Task: estimate the dielectric-dependent r2SCAN hybrid on r2SCAN geometries result for interstitial Ag at the Lomer edge dislocation in cubic silicon (Si) (space group Fd-3m) (Burgers vector 1/2⟨110⟩, line along ⟨110⟩, glide plane (001), core structure: 5/7 ring, one defect per 15.4 Å of line) (remark: the same calculation in r2SCAN missed its lab check; the crystal between the cell's cores is strongly sheared).
Answer: defect–dislocation interaction energy at defect charge q = +1, with attraction counted as positive 1.28 eV

Q: What does r2SCAN give for Fe on In's site at the In core of the 30° Shockley partial in cubic indium phosphide (InP) (space group F-43m) (Burgers vector 1/6⟨112⟩, line along ⟨110⟩, glide plane (111), core structure: glide set, with its core atoms paired along the line, one defect per 16.7 Å of line) (remark: this method missed its lab check in Si; includes the potential of a charged line, which depends on the cell)?
A: The Eb to the dislocation (Eb > 0 attractive), EF − E_VBM = 0.56 eV is 0.65 eV and the Eb to the dislocation (Eb > 0 attractive), EF − E_VBM = 1.01 eV is -0.03 eV.

Q: What does dielectric-dependent r2SCAN hybrid on r2SCAN geometries give for Ge on Si's site at the C core of the basal 90° Shockley partial in hexagonal silicon carbide (SiC) (space group P63mc) (4H polytype, Burgers vector 1/3⟨1-100⟩, line along ⟨11-20⟩, glide plane (0001), core structure: glide set, with the double-period reconstruction, one defect per 12.3 Å of line) (remark: the same calculation in r2SCAN missed its lab check in Si)?
A: The defect–dislocation interaction energy at defect charge q = 0, with attraction counted as positive is 0.28 eV.

Q: What does dielectric-dependent r2SCAN hybrid on r2SCAN geometries give for the Ga vacancy at the As core of the Lomer edge dislocation in cubic gallium arsenide (GaAs) (space group F-43m) (Burgers vector 1/2⟨110⟩, line along ⟨110⟩, glide plane (001), core structure: 5/7 ring, one defect per 16.0 Å of line) (remark: the same calculation in r2SCAN missed its lab check in Si; includes the potential of a charged line, which depends on the cell; the crystal between the cell's cores is strongly sheared)?
A: The binding energy to the dislocation, positive if they attract, Fermi level 47% of the way up the gap, charge -1 at the core and -2 in the bulk is 1.84 eV.